Computed values

compound & space group & system & functional & remark & result \\
\hline
ReW$_3$Se$_2$Te$_6$ & Pm, No. 6 & - & DFT-r2SCAN & - & electronic density of states near the Fermi level (within about 0.4 eV) 0.299 states/eV per atom \\
ZrBe$_{12}$ & I4/mmm, No. 139 & - & DFT-PBEsol & - & formation energy per atom -0.17 eV/atom \\
ZnCuMg & Imma, No. 74 & -1.6% biaxial strain in the (001) plane & PET-MAD-S 1.6 (machine-learned potential) & - & strain energy E$_s$ 3.740 meV/atom; mean in-plane normal stress in the tension-positive convention -2.625 GPa \\
Ni4 Si1 Tb1 & Cmmm & +1% biaxial strain parallel to (001), zero out-of-plane strain & PET-OMat-S (machine-learned potential) & - & strain energy E$_s$ 2.792 meV/atom; mean in-plane normal stress in the tension-positive convention 3.181 GPa \\
Al$_4$Se$_3$S & P3m1, No. 156 & - & PET-OMAD-S+D3(BJ) (machine-learned potential) & - & formation energy per atom -0.66 eV/atom \\
TaNbMo2Co8 & P3m1 & - & DFT-PBE & - & theoretical band gap 0.00 eV \\
MoWN$_2$ & P3m1, No. 156 & +0.75% uniaxial strain along [0001] & DFT-PBEsol & - & electronic density of states near the Fermi level (within about 0.2 eV) 0.645 states/eV per atom; strain energy E$_s$ 0.930 meV/atom; σ$_{uniaxial}$ (tensile > 0) 3.516 GPa \\
GeSi3O8 & P-4 & +1.5% biaxial strain in the (001) plane, other dimensions held & GLLB-SC & - & theoretical band gap 8.94 eV \\
LaYSc2O6 & Cm & - & TPSS & - & theoretical band gap 3.41 eV \\
cubic perovskite MoPbO$_3$ & - & - & DFT (LDA) & - & electronic density of states near the Fermi level (within about 0.2 eV) 0.403 states/eV per atom \\
TaBiCs$_4$Cl$_{12}$ & R-3m, No. 166 & - & DFT-HSE06 & - & theoretical band gap 1.98 eV \\
InSc$_3$N$_4$ & Pmmm, No. 47 & +4.5% shear strain between [100] and [010] & DFT-PBE & without LO-TO splitting & highest optical phonon frequency at Γ 578 cm⁻¹ \\